crystal  space group  method  net spin moment [μB/atom]
GaMn2W  Fm-3m, No. 225  WC  0.24